DFT results

When tetragonal CsO₂ [I4/mmm, tetragonal] (+3% biaxial strain parallel to (110)) is calculated with DFT (r2SCAN), the DOS within ~0.2 eV of EF is 2.274 states/eV per atom, the ⟨vF⟩ is 0.818 10⁵ m/s, the directionally averaged bare plasma frequency is 1.643 eV, the directionally averaged resistivity–mean free path product is 14.90 10⁻¹⁶ Ω m², the elastic strain energy is 7.330 meV/atom and the mean biaxial stress (tension positive) is 1.394 GPa.